{"compound": "Co₆AsP", "space_group": "#5", "method": "GGA-PBEsol", "shortest distance from As to its first shell of neighbours [Å]": 2.264, "longest distance from As to its first shell of neighbours [Å]": 2.430}
{"compound": "CaSO₄", "space_group": "#216", "method": "MACE-MPA-0 (machine-learned potential)", "lowest optical phonon at the zone centre (negative if imaginary) [cm⁻¹]": -53.43}
{"compound": "Sr₃Ca₃Au₂Hg₂", "space_group": "#38", "system": "(001) biaxial strain, ε = -1%", "method": "GGA-PBEsol", "energy relative to the unstrained cell [meV/atom]": 1.259, "mean in-plane stress, positive in tension [GPa]": -0.614}
{"compound": "SiGe", "space_group": "#166", "system": "(11-20) biaxial strain, ε = -1%", "method": "Tersoff (force field)", "energy relative to the unstrained cell [meV/atom]": 2.584, "mean in-plane stress, positive in tension [GPa]": -1.976}
{"compound": "NbV₄Pd₄P₄", "space_group": "#87", "method": "GGA-PBE", "volume [Å³ per atom]": 14.2}
{"compound": "BaSrZrSnO₆", "space_group": "#216", "method": "GGA-PBEsol", "volume [Å³ per atom]": 14.1}
{"compound": "Ga₂Cu", "space_group": "#225", "method": "GGA-PBE", "density of states within about 0.2 eV of the Fermi level [states/eV per atom]": 0.324, "mean Fermi velocity [10⁵ m/s]": 12.14}
{"compound": "Cs₄Si₃Te₃", "space_group": "#42", "method": "GGA-PBEsol", "density of states within about 0.2 eV of the Fermi level [states/eV per atom]": 0.300}
{"compound": "WMoCo₆", "space_group": "#187", "system": "(11-20) biaxial strain, ε = +1.6%", "method": "r²SCAN", "density of states within about 0.2 eV of the Fermi level [states/eV per atom]": 0.631, "spin polarisation near the Fermi level [%]": -2.04, "largest spin moment on one atom [μB]": 1.072}
{"compound": "BaSrTi2O6", "space_group": "P4/mmm", "system": "P4/mmm order with 33% unlike pairs", "method": "GGA-PBE", "energy relative to the Fm-3m order [meV/atom]": -6.744}
{"compound": "TiO₂(B)", "space_group": "#12", "method": "LDA", "mean electron mass [electron masses]": 1.86, "observed": "TiO2 (anatase, I41/amd): electron mass 1 m_e (smallest effective mass, slightly oxygen-deficient)"}
{"compound": "Al₃PAs₂", "space_group": "#156", "method": "LDA", "mean electron mass [electron masses]": 0.32}